C5H5NO5S in P212121 | r2SCAN+rVV10 | modulus of the sulfur nuclear quadrupole coupling e²Qq/h 10.9 MHz | highest ν_NQR(S) 5.89 MHz
Y₂TeSeS in C2/m, #12 | r2SCAN+rVV10 | modulus of the sulfur nuclear quadrupole coupling e²Qq/h 1.13 MHz | highest ν_NQR(S) 0.607 MHz
MgNiPt₂ in Cmmm, #65 | r²SCAN | modulus of the nickel nuclear quadrupole coupling e²Qq/h 9.35 MHz | highest ν_NQR(Ni) 4.77 MHz
Ti2Co3Zn2 in R-3m | r²SCAN | modulus of the zinc nuclear quadrupole coupling e²Qq/h 9.29 MHz | highest ν_NQR(Zn) 2.79 MHz
Ba₂GaGeAs in P2₁/m, #11 | r2SCAN+rVV10 | modulus of the germanium nuclear quadrupole coupling e²Qq/h 17.9 MHz | highest ν_NQR(Ge) 2.74 MHz | arsenic electric field gradient (Vzz) -12.3 ×10²¹ V/m² | As-site field-gradient asymmetry parameter 0.95 | modulus of the arsenic nuclear quadrupole coupling e²Qq/h 92.4 MHz | highest ν_NQR(As) 52.6 MHz
BaBiO(BO₃) in Pnma, #62 | r²SCAN | modulus of the bismuth nuclear quadrupole coupling e²Qq/h 992 MHz | highest ν_NQR(Bi) 164 MHz | boron electric field gradient (Vzz) 3.09 ×10²¹ V/m² | B-site field-gradient asymmetry parameter 0.12 | modulus of the boron nuclear quadrupole coupling e²Qq/h 3.03 MHz | highest ν_NQR(B) 1.52 MHz
CaAu₄Zn in Cmcm, #63 | r²SCAN | modulus of the zinc nuclear quadrupole coupling e²Qq/h 10.0 MHz | highest ν_NQR(Zn) 2.98 MHz
Ca2MgCu3 in R-3m | r²SCAN | modulus of the magnesium nuclear quadrupole coupling e²Qq/h 3.60 MHz | highest ν_NQR(Mg) 1.08 MHz | copper electric field gradient (Vzz) -2.47 ×10²¹ V/m² | Cu-site field-gradient asymmetry parameter 0.81 | modulus of the copper nuclear quadrupole coupling e²Qq/h 13.1 MHz | highest ν_NQR(Cu) 7.25 MHz
Sc₂IrCu in P4/mmm, #123 | r²SCAN | modulus of the copper nuclear quadrupole coupling e²Qq/h 5.94 MHz | highest ν_NQR(Cu) 2.97 MHz
ordered Cs₀.₅K₀.₅MnBr₃ in C2/c, #15 | r2SCAN+U+rVV10 | modulus of the potassium nuclear quadrupole coupling e²Qq/h 1.13 MHz | highest ν_NQR(K) 0.588 MHz | manganese electric field gradient (Vzz) 3.32 ×10²¹ V/m² | Mn-site field-gradient asymmetry parameter 0.80 | modulus of the manganese nuclear quadrupole coupling e²Qq/h 26.5 MHz | highest ν_NQR(Mn) 7.24 MHz
Sc₄NiZn₂Ga in R3̄m, #166 | r²SCAN | modulus of the zinc nuclear quadrupole coupling e²Qq/h 2.07 MHz | highest ν_NQR(Zn) 0.621 MHz | gallium electric field gradient (Vzz) -1.40 ×10²¹ V/m² | Ga-site field-gradient asymmetry parameter 0.00 | modulus of the gallium nuclear quadrupole coupling e²Qq/h 5.78 MHz | highest ν_NQR(Ga) 2.89 MHz
ScAuGa₂ in P4/mmm, #123 | r²SCAN | modulus of the gallium nuclear quadrupole coupling e²Qq/h 27.0 MHz | highest ν_NQR(Ga) 13.6 MHz
LaZn₂Ge in P4/mmm, #123 | r²SCAN | modulus of the zinc nuclear quadrupole coupling e²Qq/h 3.82 MHz | highest ν_NQR(Zn) 1.10 MHz | germanium electric field gradient (Vzz) 16.9 ×10²¹ V/m² | Ge-site field-gradient asymmetry parameter 0.00 | modulus of the germanium nuclear quadrupole coupling e²Qq/h 80.2 MHz | highest ν_NQR(Ge) 13.4 MHz
MgZr₂Co₂ in Immm, #71 | r²SCAN | modulus of the zirconium nuclear quadrupole coupling e²Qq/h 5.58 MHz | highest ν_NQR(Zr) 1.58 MHz | cobalt electric field gradient (Vzz) 2.96 ×10²¹ V/m² | Co-site field-gradient asymmetry parameter 0.37 | modulus of the cobalt nuclear quadrupole coupling e²Qq/h 30.1 MHz | highest ν_NQR(Co) 6.36 MHz
Zr₃MnN in Cmcm, #63 | r²SCAN | modulus of the nitrogen nuclear quadrupole coupling e²Qq/h 0.190 MHz | highest ν_NQR(N) 0.171 MHz
CsBe₂VCl₈ in R3̄, #148 | r2SCAN+U+rVV10 | modulus of the beryllium nuclear quadrupole coupling e²Qq/h 0.425 MHz | highest ν_NQR(Be) 0.213 MHz | vanadium electric field gradient (Vzz) 7.04 ×10²¹ V/m² | V-site field-gradient asymmetry parameter 0.00 | modulus of the vanadium nuclear quadrupole coupling e²Qq/h 8.85 MHz | highest ν_NQR(V) 1.90 MHz